| Crystal | Space group | Case | Functional | Remark | Result | expt. |
|---|---|---|---|---|---|---|
| Rb2NbO3F | I4mm | - | vdW-DF2 | - | hole mass (harmonic mean over directions) 1.823 m_e | - |
| CsRb2AsO4 | I-42m, no. 121 | - | MACE-MPA-0+D3(BJ) (machine-learned potential) | - | formation energy -1.85 eV per atom | - |
| bixbyite In2O3 | Ia-3, no. 206 | - | vdW-DF2 | - | theoretical smallest direct gap 1.109 eV | band gap 2.61 eV |
| In2Al5P5Sb2 | R3m | +3% uniaxial strain along [11-20] | PBEsol | - | energy relative to the unstrained cell 6.078 meV/atom; uniaxial stress, positive in tension 2.624 GPa | - |
| C2H6Cd | P21/c, no. 14 | at 6 gigapascals | PET-OMAD-S+D3(BJ) (machine-learned potential) | doubtful: it relaxed to a cell whose proportions differ from the given one's by over 8%; without LO-TO splitting | highest zone-center phonon frequency 3130 cm⁻¹ | - |
| CaFeCoC2 | I-4m2, no. 119 | - | HISS | - | density of states within about 0.2 eV of the Fermi level 0.174 states/eV per atom; shear modulus (Hill average) 89.88 GPa; Young's modulus (Hill average) 224.9 GPa; elastic constant C11 450.1 GPa; elastic constant C12 79.75 GPa; elastic constant C13 46.98 GPa | - |
| InSiO3 | P-31m, no. 162 | - | PBEsol | - | hole mass (harmonic mean over directions) 0.973 m_e; shear modulus (Hill average) 54.64 GPa; Young's modulus (Hill average) 143.0 GPa; elastic constant C11 237.6 GPa; elastic constant C12 96.16 GPa | - |
| YSc2InC | P4/mmm | - | r2SCAN | - | volume 20.5 Å³ per atom | - |